## a Ga vacancy with added H near the interface of Si3N4 on the polar faces of Al0.25Ga0.75N, 3.2 Å into the Al0.25Ga0.75N from interface 1, the metal face, (0001), of Al0.25Ga0.75N against Si3N4
HSE06 results
remark: one site in one model; a broken-symmetry spin state
net spin moment (charge state +1): 1 μB
length of the H atom's shortest bond, to N (charge state +1): 1.018 Å
intrinsic atomic orbital (IAO) charge of the H atom (charge state +1): 0.29 e
largest Hirshfeld spin of one atom, on N (charge state +1): -0.75 μB

## monoclinic (P21/c) ZrO2 with Si on 3.12% of the cation sites and Ce on 3.12% of the cation sites, stress-free, one quasi-random Zr30SiCeO64 cell
r²SCAN+rVV10 results
remark: not checked against measurements
shortest edge of the pseudocubic cell: 5.170 Å
middle edge of the pseudocubic cell: 5.183 Å
longest edge of the pseudocubic cell: 5.363 Å

## amorphous phase of In2O3, reaction In-O + NH3 → In-NH2 + H-O of one molecule with one In-O bond, avg. over 3 typical bond sites
r²SCAN+rVV10 results
remark: barely checked against measurements; a learned potential made the glass; probably about 0.2 eV too low, to judge by coupled cluster on molecules; the search is unsure in glasses with a metal; at some sites the attacked bond doesn't fully break; at some sites it includes a lasting rearrangement of the glass
transition-state energy (relative to the free gas and the empty glass): 2.61 eV

## OH-terminated m-HfO2(-111) (terminal OH: 2.3 nm⁻², bridging OH: 2.3 nm⁻²), surface O atom (bonded to H and Hf, and to Si of the adsorbate; 0.2 Å above the adsorbate-free surface's top heavy atom) beside intact adsorbed SiMe2Cl2, coverage 0.76 × 10¹⁴ cm⁻²
r²SCAN+rVV10 results
remark: partly dissociated, with a bond stretched by over 18%; at best metastable, as a reacted form is lower
bond length O-H: 0.98 Å
bond length O-Hf: 2.26 Å
bond length O-Si (to the adsorbate): 1.71 Å

## Cr at the Σ5 (310)[001] symmetric tilt grain boundary in fcc Cu, one solute atom per 0.81 nm²
r²SCAN results
remark: only its sign was checked against measurements
Rice-Wang change in the work of separation per solute atom (negative if embrittling) (solute at its most stable site on either fracture surface): 0.45 eV
change in the work of separation per area (solute at its most stable site on either fracture surface): 0.09 J/m²

## clean (0001) surface of ruthenium, C atom (bonded to H, 2 C and Mo, and to Ru of the surface; C-C 1.47 Å, C-Mo 2.41 Å, C-surface Ru 2.25 Å) of intact adsorbed Mo(C6H6)2, coverage 0.99 × 10¹⁴ cm⁻²
RPBE ΔSCF on r²SCAN+rVV10 geometries results
remark: its lab check passed, but had no case like this; partly dissociated, with a bond stretched by over 18%; at best metastable, as a reacted form is lower
core-level C 1s binding energy (from the Fermi level, calibrated to one measured line): 284.34 eV

## dissociation of adsorbed HCOOH into adsorbed CHOH and O on Mo(321) with 1.2 preadsorbed ethylbenzene molecules per nm², 1.67 nm² cell, PhEt: ethylbenzene
RPBE//rev-vdW-DF2 results
activation barrier from the adsorbed reactant: 0.41 eV
reverse activation barrier from the separately adsorbed products: 1.67 eV

## clean (110) surface of tantalum, surface Ta atom (bonded to H and 10 Ta; level with the adsorbate-free surface's top heavy atom; one of 2 alike) beside the adsorbed product of the step SiHMe3 → SiMe3* + H*, coverage 0.81 × 10¹⁴ cm⁻²
PBEsol ΔSCF on r²SCAN+rVV10 geometries results
remark: its lab check passed, but had no case like this; the product may have lower forms
core-level Ta 4f7/2 binding energy (from the Fermi level, calibrated to one measured line): 21.92 eV
core-level Ta 4f7/2 binding-energy shift (relative to the substrate's own line): 0.35 eV

## zinc(II) oxide, Pt in an interstitial position, lowest-energy structure on the migration pathway
PBEsol results
remark: a rival form or path lies close; not checked against measurements
relaxation volume (charge +1, Fermi level at the valence band top): 21.6 Å³
relaxation volume (charge +1, Fermi level at the conduction band bottom): 23.2 Å³

## substrate-free film of 10 cation layers cut parallel to (001) from crystalline SnO2 of the α-PbO2 structure type (Pbcn), clean slab, indexed to a 4.7 × 5.7 × 5.2 Å bulk cell
r²SCAN+rVV10 results
remark: not checked against measurements
surface stress along the cell's 4.72 Å edge (positive if tensile): 3.03 N/m
surface stress perpendicular to the cell's 4.72 Å edge (positive if tensile): 2.70 N/m
magnitude of the shear surface stress along the cell's 4.72 Å edge: 0.00 N/m

## zinc-blende silicon carbide, substitutional Be on the Si site, total magnetic moment 2 μB for q = 0 and 1 μB for q = -1
HISS results
remark: the spin is unsure; such values missed their lab check
relaxation energy (charge 0, from the geometry of charge -1): 0.52 eV
Huang Rhys factor (charge 0, from the geometry of charge -1): 9.1
effective phonon energy (charge 0, along the 0/-1 configuration coordinate): 52 meV
relaxation energy (charge -1, from the geometry of charge 0): 0.78 eV
Huang Rhys factor (charge -1, from the geometry of charge 0): 9.5
effective phonon energy (charge -1, along the 0/-1 configuration coordinate): 79 meV

## diamond(111), with one H on each top C atom, after replacing 1.1 H per nm² by Cl, removal of one surface atom as CCl(g), lateral cell area of 0.88 nm²
RPBE//r²SCAN+rVV10 results
remark: not checked against measurements; an upper bound
removal energy (at the easiest site found, with any ligands taken from the surface): 8.75 eV